Formula  Space group  Theory  E$_{form}$ [eV/atom]
ScRhZn$_3$Cd  R3m  DFT (r2SCAN)  -0.39
V$_2$ZrS$_5$Te  P3m1  HSE06+D3(BJ)  -1.13